Neutral interstitial lithium in triclinic ordered GeS0.125Se0.75Te0.125 (P1) (32-site supercell, all Δμ = 0 relative to the elemental phases) was studied in HSE (remark: doubtful: it includes the strain energy of another functional's geometry), where its defect formation enthalpy ΔHf equals 0.09 eV.

Within HSE12s, a neutral Pt vacancy (next to 6 Se) in Sn2Pt2SSe7 (P1) (36-atom cell) is found to have a calculated maximum gap around the Fermi energy of 0.885 eV and a calculated ε(lowest unoccupied) − ε(highest occupied) of 0.885 eV.

monoclinic TiCu7Al5 (C2) was studied in LDA, where its density of electronic states g(E) within roughly 0.4 eV on either side of the Fermi level equals 0.375 states/eV per atom.

monoclinic LaPbO2Cl (P21/m) was studied in HSE, where its shortest interatomic distance equals 2.309 Å.

Within HISS, rhombohedral Ba3UFeSe6 (R-3c) (remark: not the ground state) is found to have a maximum spin magnetic moment on a single atom of 3.546 Bohr magnetons.

The (11-20) face of trigonal MgCuAs (P3m1) (film thickness 8.2 Å) was studied in GGA-PBEsol, where its CBM depth below vacuum equals 3.87 eV.

A neutral silicon-on-germanium antisite defect (site 4 of 7) in rhombohedral ordered Sn0.1875Ge0.4375Si0.375 (R3m) (48-site supercell, all Δμ = 0 relative to the elemental phases) was studied in HSE (remark: doubtful: it includes the strain energy of another functional's geometry), where its defect formation enthalpy ΔHf equals 0.08 eV.

An iodine substitutional on tellurium in orthorhombic La5Co2Te (Fmmm) (sublattice concentration 1/4) was studied in LDA (remark: doubtful: it includes the strain energy of another functional's geometry), where its substitution energy E_sub equals 0.57 eV.

Within BEEF-vdW, a zinc substitutional on aluminum in trigonal Ta5Al3C (P-31m) (sublattice concentration 1/18) is found to have a density of electronic states g(E) within roughly 0.4 eV on either side of the Fermi level of 0.427 states/eV per atom.

Within HSE, a palladium substitutional on iridium in pyrite-type iridium(IV) oxide (sublattice concentration 1/16) is found to have a density of electronic states g(E) within roughly 0.4 eV on either side of the Fermi level of 0.484 states/eV per atom.

cubic V (vanadium metal) (Im-3m) was studied in r2SCAN+D3(BJ), where its density of electronic states g(E) within roughly 0.2 eV on either side of the Fermi level equals 1.657 states/eV per atom and its average electron speed at the Fermi level equals 4.204 10⁵ m/s.

Within r²SCAN, a neutral iron-on-nickel antisite defect (site 3 of 3) in orthorhombic Fe3CoPtNi3 (Fmmm) (32-site supercell, all Δμ = 0 relative to the elemental phases) is found to have a defect formation enthalpy ΔHf of 0.34 eV.